With OFR2, we obtain for CuAs2Se (P3m1) a density of states within about 0.2 eV of the Fermi energy of 0.413 states/eV per atom and a ⟨v_F⟩ of 5.325 10⁵ m/s. Calculations on the (10-10) surface of Ru2RhAl3 (P-3m1) (10.9 Å film) with HSE06 yield a density of states within about 0.2 eV of the Fermi energy of 0.283 states/eV per atom. With HISS, we obtain for the (100) surface of Cs2TcBr4I2 (I4/mmm) (15.5 Å film) a density of states within about 0.2 eV of the Fermi energy of 0.504 states/eV per atom. With LDA, we obtain for TiNi₂CuAl₂ (Amm2) a density of states within about 0.2 eV of the Fermi energy of 0.713 states/eV per atom. Calculations on the (110) surface of TiNb2Mo (Fm-3m) (6.8 Å film) with LDA yield a density of states within about 0.2 eV of the Fermi energy of 1.494 states/eV per atom. Calculations on a VNb₂TaO₈(010) slab (Imm2) (d_slab = 10.2 Å) with HSE06 (remark: not the ground state) yield a density of states within about 0.2 eV of the Fermi energy of 0.084 states/eV per atom, a spin polarization around the Fermi energy of -99.69 % and a maximum site-projected spin moment of 2.249 μ_B. With BEEF-vdW, we obtain for the (110) surface of Fe8Ga (I4/mmm) (11.9 Å film) a density of states within about 0.2 eV of the Fermi energy of 1.072 states/eV per atom, a spin polarization around the Fermi energy of -51.89 % and a maximum site-projected spin moment of 2.664 μ_B. With r2SCAN-L, we obtain for the (110) surface of NbCo2Cu (Fm-3m) (10.2 Å film) a density of states within about 0.2 eV of the Fermi energy of 0.781 states/eV per atom. With PBEsol, we obtain for a Ti₄InSnC₂(11-20) slab (P-6m2) (d_slab = 4.7 Å) a density of states within about 0.2 eV of the Fermi energy of 0.751 states/eV per atom. Calculations on a CaMg₃Zn(010) slab (P2₁/m) (d_slab = 4.3 Å) with r2SCAN+D3(BJ) (remark: doubtful) yield a density of states within about 0.2 eV of the Fermi energy of 0.690 states/eV per atom. Calculations on a Ti₂Nb₂CN₃(110) slab (P4/mmm) (d_slab = 8.6 Å) with HSE06 yield a density of states within about 0.2 eV of the Fermi energy of 0.318 states/eV per atom. Calculations on the (11-20) surface of Sc3Sb2S (P-3m1) (3.9 Å film) with r²SCAN yield a density of states within about 0.2 eV of the Fermi energy of 0.535 states/eV per atom. Calculations on a CoCu₂Al₃(11-20) slab (P3m1) (d_slab = 8.2 Å) with LDA yield a density of states within about 0.2 eV of the Fermi energy of 0.629 states/eV per atom, a spin polarization around the Fermi energy of -22.08 % and a maximum site-projected spin moment of 0.928 μ_B. With HSE06, we obtain for an AgCuZn₂(100) slab (I-4m2) (d_slab = 5.6 Å) a density of states within about 0.2 eV of the Fermi energy of 0.265 states/eV per atom. Calculations on a Ca₄Sb₂N(100) slab (I4/mmm) (d_slab = 7.1 Å) with LDA yield a density of states within about 0.2 eV of the Fermi energy of 0.674 states/eV per atom. Calculations on a Mg₂Y₃Au₂AgIn(110) slab (Amm2) (d_slab = 3.8 Å) with PBEsol yield a density of states within about 0.2 eV of the Fermi energy of 1.102 states/eV per atom. Calculations on a LaNiRhSn₂(100) slab (P4/nmm) (d_slab = 6.6 Å) with r2SCAN+rVV10 yield a density of states within about 0.2 eV of the Fermi energy of 0.894 states/eV per atom. Calculations on the (11-20) surface of Ba2MgAu (R3m) (19.0 Å film) with vdW-DF-C09 yield a density of states within about 0.2 eV of the Fermi energy of 0.734 states/eV per atom. With HSE06, we obtain for a (10-11)-oriented film of SrZn₂ (about 14 Å thick, with calcium in place of the outermost strontium) a density of states within about 0.2 eV of the Fermi energy of 0.626 states/eV per atom. Calculations on the (10-10) surface of UPdSn (P63/mmc) (17.0 Å film) with PBEsol+D3(BJ) yield a density of states within about 0.2 eV of the Fermi energy of 1.532 states/eV per atom, a spin polarization around the Fermi energy of 58.31 % and a maximum site-projected spin moment of 2.219 μ_B. Calculations on a Zr₂VCo₃(10-10) slab (P6₃/mmc) (d_slab = 13.0 Å) with HSE06 yield a density of states within about 0.2 eV of the Fermi energy of 0.600 states/eV per atom. With PBEsol, we obtain for the (11-20) surface of HfPdNiAl (P-6m2) (10.4 Å film) a density of states within about 0.2 eV of the Fermi energy of 0.653 states/eV per atom. Calculations on NiPo (P63/mmc) with PBEsol yield a density of states within about 0.2 eV of the Fermi energy of 0.575 states/eV per atom, a ⟨v_F⟩ of 5.584 10⁵ m/s, a G_VRH of 37.41 GPa, a VRH Young's modulus of 100.3 GPa, an elastic tensor component C11 of 155.4 GPa and an elastic tensor component C12 of 86.22 GPa. Calculations on CrMnCoSi (F-43m) with r²SCAN yield a density of states within about 0.2 eV of the Fermi energy of 0.323 states/eV per atom, a ⟨v_F⟩ of 4.500 10⁵ m/s, a spin polarization around the Fermi energy of 94.33 % and a maximum site-projected spin moment of 3.533 μ_B. Calculations on a HfPdCu(110) slab (P4/mmm) (d_slab = 9.5 Å) with LDA yield a density of states within about 0.2 eV of the Fermi energy of 0.541 states/eV per atom. With r2SCAN+D3(BJ)-ATM, we obtain for SrMgAgAl₂ (Imm2) a density of states within about 0.2 eV of the Fermi energy of 0.466 states/eV per atom. Calculations on BaPdAg2 (R-3m) with r²SCAN yield a density of states within about 0.2 eV of the Fermi energy of 0.404 states/eV per atom and a ⟨v_F⟩ of 6.349 10⁵ m/s. Calculations on a Mg₃Ir₂PtIn₃(10-10) slab (P-62m) (d_slab = 19.7 Å) with TM yield a density of states within about 0.2 eV of the Fermi energy of 0.418 states/eV per atom. Calculations on Zr₃CoAl₃Sn₂ (P-62m) with r²SCAN yield a density of states within about 0.2 eV of the Fermi energy of 0.359 states/eV per atom, a spin polarization around the Fermi energy of -13.76 % and a maximum site-projected spin moment of 1.083 μ_B. Calculations on a (001) film of ScHfAg (about 12 Å thick ({001} on the underlying tetragonal axes), with Y for the outermost Sc) with SOGGA yield a density of states within about 0.2 eV of the Fermi energy of 1.384 states/eV per atom. Calculations on a Co₅Te₆(10-11) slab (R-3) (d_slab = 16.2 Å) with HSE06 yield a density of states within about 0.2 eV of the Fermi energy of 0.393 states/eV per atom. With BLYP, we obtain for the (10-10) surface of Nb2W4Mo3 (P-3m1) (7.8 Å film) a density of states within about 0.2 eV of the Fermi energy of 0.878 states/eV per atom.